DFT results

* ordered Hf0.4Zr0.2Ti0.4S2 (P-3m1), V_S⁰ (site 3 of 5), 45-atom cell, chemical potentials of the pure elements: SevenNet-l3i5+D3(BJ) (machine-learned potential) formation energy 3.49 eV
* ordered AlAs0.4Sb0.6(010) surface (Cm), 6.3 Å thick film: HSE06 theoretical E_gap 0.65 eV
* Ta2MoCrN4 (P-6m2): r2SCAN E_form -0.70 eV per atom
* ordered Zr0.5Ti0.5Se0.5Te1.5 (Pm), In_Ti, 1 in every 4 substituted: rVV10 substitution energy E_sub 2.03 eV
* Nb2Cu, thin film exposing the (001) face, approximately 9 Å thick: PBEsol mean density of states in a window of roughly ±0.2 eV centred on E_F 1.078 states/eV per atom
* ordered Si0.5Sn0.5(100) surface (Pmna), 4.2 Å thick hydrogen-passivated film: LDA (remark: doubtful: it includes the strain energy of another functional's geometry) surface energy referenced to the bulk and molecular H2 0.083 J/m2
* ordered Mg0.5Cd0.5Te (Cm): HSE06 lattice parameter a 15.28 angstrom, lattice parameter b 4.612 angstrom, cell length c 7.963 angstrom, crystallographic density D_x 4.712 g/cm^3, mean nearest-neighbor separation 2.808 angstrom, conventional unit-cell parameter β 100.1 degrees
* MgCu2SiSe4 (Pmn2_1), Pb_Cu, 1 in every 8 substituted: HSE06 theoretical max. energy gap near E_F 1.628 eV, theoretical energy separation between the highest filled and lowest empty states 0.000 eV
* La2Ni2Sn(100) surface (P4/mbm), 3.7 Å thick film: HSE12 mean density of states in a window of roughly ±0.2 eV centred on E_F 0.590 states/eV per atom
* Ru4Co (R-3m): PET-OMat-S (machine-learned potential) cell volume per atom 13.3 Å^3/atom
* Zr3Mn3Ge2Si, thin film exposing the (10-10) face, ca. 11 Å thick, in the ordered crystal's own setting, outermost Ge sites occupied by Ga: HSE06 theoretical E_gap 0.00 eV
* stannite Cu2CdGeSe4 (I-42m), Ru substituting for Cd, 1 in 4: r2SCAN substitution energy E_sub 2.43 eV
* Ta4AuSiC2 (P-6m2), neutral Au vacancy, 32-atom cell: r2SCAN mean density of states in a window of roughly ±0.4 eV centred on E_F 0.428 states/eV per atom
* Hf2Co2In, (100) film, about 7 Å thick (on the ordered crystal's own axes): HSEsol E_vac − E_F 3.64 eV
* IrAl3 (P4_2/mnm), Fe_Ir, 1 in every 8 substituted: SevenNet-l3i5+D3(BJ) (machine-learned potential) substitution energy E_sub 0.55 eV
* CaPtAl, thin film exposing the (100) face, t ≈ 7 Å, outermost Al atoms replaced with Ga: HISS+SOC (remark: doubtful) E_vac − E_F 4.06 eV